{"compound": "hexagonal GaN", "system": "substitutional Mn impurity at the Ga site adjacent to a vacancy on the Ga sublattice, charge -3, spin 2, about Cs symmetry, nucleus: Mn with 4 N at 1.83 to 2.07 Å, part of the defect and with the most spin", "method": "PBEsol on HSE06 geometries", "remark": "may be spin-contaminated", "net spin within the atom's Voronoi cell [electrons]": 3.621}
{"compound": "o-HfO₂", "space_group": "#29", "system": "substitutional Lu impurity at the Hf site, charge 0, spin 1/2, about C1 symmetry, nucleus: Hf with 7 O at 2.05 to 2.20 Å, 3.17 Å from the atom with the most spin", "method": "PBEsol on HSE06 geometries", "remark": "a lower, rearranged state exists; the defect's images may have set the spin's place; the electron may be partly the host's own", "net spin within the atom's Voronoi cell [electrons]": -0.004}
{"compound": "HfZrO₄", "space_group": "#7", "system": "substitutional Sr impurity at the Hf site adjacent to a substitutional Ta impurity at the Hf site, polar orthorhombic phase, Hf and Zr in alternate (001) planes, charge -2, spin 1/2, about C1 symmetry, nucleus: Hf with 7 O at 2.03 to 2.26 Å, 3.75 Å from the atom with the most spin", "method": "DD-PBE0 on HSE06 geometries", "net spin within the atom's Voronoi cell [electrons]": 0.006}
{"compound": "monoclinic ZrO₂", "space_group": "#14", "system": "substitutional Ca impurity at the Zr site adjacent to a substitutional Si impurity at the Zr site, charge -1, spin 1/2, about C1 symmetry, nucleus: Si with 4 O at 1.62 to 1.69 Å, part of the defect, 3.0 Å from the atom with the most spin", "method": "PBEsol on HSE06 geometries", "remark": "this charge is never the stable one", "net spin within the atom's Voronoi cell [electrons]": -0.002}
{"compound": "diamond-cubic Ge", "space_group": "#227", "system": "Ga-vacancy complex, at the measured lattice, charge -2, spin 1/2, about Cs symmetry, nucleus: Ge with 4 Ge at 2.45 to 2.47 Å, 4.3 Å from the atom with the most spin, mean of 2 alike", "method": "r²SCAN on HSE06 geometries", "remark": "probably depends on the cell's size; sensitive to the k-mesh", "net spin within the atom's Voronoi cell [electrons]": 0.033}
{"compound": "zircon-type ZrSiO₄", "system": "oxygen divacancy, charge -3, spin 1/2, about C1 symmetry, nucleus: Zr with 6 O at 2.13 to 2.72 Å and 1 Zr at 3.09 Å, 3.09 Å from the atom with the most spin", "method": "r²SCAN on HSE06 geometries", "net spin within the atom's Voronoi cell [electrons]": 0.212}
{"compound": "zinc-blende InP", "space_group": "F-43m", "system": "C on P's site next to C on P's site, charge +1, spin 1/2, about Cs symmetry, nucleus: P with 4 In at 2.54 to 2.60 Å, 2.56 Å from the atom with the most spin, mean of 2 alike", "method": "PBEsol on HSE06 geometries", "remark": "this charge is never the stable one", "net spin within the atom's Voronoi cell [electrons]": 0.045}
{"compound": "A-type La₂O₃", "system": "substitutional Si impurity at the La site adjacent to a substitutional Zr impurity at the La site, charge +1, spin 1/2, about Cs symmetry, nucleus: La with 7 O at 2.40 to 2.66 Å, 4.01 Å from the atom with the most spin, mean of 2 alike", "method": "PBEsol on HSE06 geometries", "remark": "this charge is never the stable one", "net spin within the atom's Voronoi cell [electrons]": 0.006}
{"compound": "sapphire (Al₂O₃)", "system": "substitutional Hf impurity at the Al site adjacent to a vacancy on the O sublattice, charge -1, spin 1, about C1 symmetry, nucleus: Hf with 5 O at 2.09 to 2.40 Å, part of the defect and with the most spin", "method": "DD-PBE0 on HSE06 geometries", "remark": "the ground state is unsure", "net spin within the atom's Voronoi cell [electrons]": 0.978}
{"compound": "Si-I", "system": "substitutional Au atom adjacent to the Mn interstitial, charge +1, spin 3/2, about C3v symmetry, nucleus: Au with 4 Si at 2.34 to 2.50 Å and 1 Mn at 2.57 Å, part of the defect, 2.57 Å from the atom with the most spin", "method": "PBEsol on HSE06 geometries", "remark": "may be spin-contaminated; sensitive to the k-mesh", "net spin within the atom's Voronoi cell [electrons]": -0.108}
{"compound": "4H-SiC", "system": "substitutional Mg impurity at the Si site adjacent to the O interstitial, 4H polytype, charge +1, spin 1/2, on the quasi-cubic site of Si, about C1 symmetry, nucleus: Si with 4 C at 1.86 to 1.88 Å, 1.86 Å from the atom with the most spin, the lower in isotropic coupling's size of 2 such", "method": "PBEsol on HSE06 geometries", "net spin within the atom's Voronoi cell [electrons]": 0.008}
{"compound": "zinc-blende SiGe", "system": "substitutional Ga impurity at the Si site adjacent to the H interstitial, an ordered alloy, charge -1, spin 1/2, about Cs symmetry, nucleus: Si with 1 H at 1.58 Å and 3 Ge at 2.37 Å, with the most spin", "method": "hybrid DFT (HSE06)", "remark": "this charge is never the stable one; probably depends on the cell's size", "net spin within the atom's Voronoi cell [electrons]": 0.135, "s-projected spin magnetization within the atom's PAW sphere [electrons]": 0.009, "p-orbital spin population in the atom's PAW sphere [electrons]": 0.055}
{"compound": "zinc-blende GaP", "space_group": "F-43m", "system": "As on Ga's site, charge -1, spin 1/2, about C3v symmetry, nucleus: P with 4 Ga at 2.36 to 2.37 Å, 3.68 Å from the atom with the most spin, mean of 3 alike", "method": "hybrid DFT (HSE06)", "net spin within the atom's Voronoi cell [electrons]": 0.005, "s-projected spin magnetization within the atom's PAW sphere [electrons]": 0.001, "p-orbital spin population in the atom's PAW sphere [electrons]": 0.001}
{"compound": "zinc-blende GaAs", "system": "substitutional vanadium impurity at the Ga site, charge -1, spin 3/2, about C3v symmetry, nucleus: Ga with 4 As at 2.44 to 2.47 Å, 3.98 Å from the atom with the most spin, mean of 6 alike", "method": "PBEsol on HSE06 geometries", "net spin within the atom's Voronoi cell [electrons]": 0.012}
{"compound": "cubic Y2O3", "space_group": "Ia-3", "system": "Ge on Y's site next to Hf on Y's site, charge -1, spin 1/2, on the Y site with 6 O at a mean 2.28 Å and the Y site with 6 O at a mean 2.28 Å, about C1 symmetry, nucleus: Y with 6 O at 2.20 to 2.35 Å, 3.42 Å from the atom with the most spin", "method": "r²SCAN on HSE06 geometries", "net spin within the atom's Voronoi cell [electrons]": 0.054}
{"compound": "rutile SnO₂", "space_group": "#136", "system": "substitutional Pt impurity at the Sn site, charge +1, spin 1/2, about D2h symmetry, nucleus: Pt with 6 O at 1.94 to 2.00 Å, part of the defect and with the most spin", "method": "PBEsol on HSE06 geometries", "net spin within the atom's Voronoi cell [electrons]": 0.366}
{"compound": "anatase TiO2", "space_group": "I41/amd", "system": "Co on Ti's site, charge 0, spin 1/2, about C2v symmetry, nucleus: Ti with 6 O at 1.94 to 1.96 Å, 3.74 Å from the atom with the most spin, mean of 2 alike", "method": "DD-PBE0 on HSE06 geometries", "remark": "a lower, rearranged state exists", "net spin within the atom's Voronoi cell [electrons]": 0.004}
{"compound": "argutite (GeO₂)", "system": "substitutional Tc impurity at the Ge site, charge +1, spin 1, about C2h symmetry, nucleus: Tc with 6 O at 1.91 to 1.94 Å, part of the defect and with the most spin", "method": "DD-PBE0 on HSE06 geometries", "remark": "the ground state is unsure", "net spin within the atom's Voronoi cell [electrons]": 1.571}
{"compound": "HfSiO₄", "space_group": "#141", "system": "substitutional Ti impurity at the Hf site adjacent to a vacancy on the O sublattice, charge +1, spin 1/2, about Cs symmetry, nucleus: Ti with 7 O at 2.02 to 2.50 Å, part of the defect and with the most spin", "method": "DD-PBE0 on HSE06 geometries", "net spin within the atom's Voronoi cell [electrons]": 0.921}
{"compound": "Si₂N₂O", "space_group": "#36", "system": "substitutional B impurity at the Si site adjacent to a substitutional P impurity at the Si site, charge -1, spin 1/2, about C1 symmetry, nucleus: Si with 1 O at 1.63 Å and 3 N at 1.71 to 1.73 Å, 4.65 Å from the atom with the most spin", "method": "hybrid DFT (HSE06)", "remark": "this charge is never the stable one", "net spin within the atom's Voronoi cell [electrons]": 0.008, "s-projected spin magnetization within the atom's PAW sphere [electrons]": 0.001, "p-orbital spin population in the atom's PAW sphere [electrons]": 0.003, "Nd↑ − Nd↓ in the atom's PAW sphere [electrons]": 0.001}
{"compound": "quartz (SiO₂)", "space_group": "#154", "system": "substitutional Hg impurity at the Si site, charge -1, spin 1/2, about C2 symmetry, nucleus: Hg with 4 O at 1.98 to 2.20 Å, part of the defect and with the most spin", "method": "DD-PBE0 on HSE06 geometries", "net spin within the atom's Voronoi cell [electrons]": 0.244}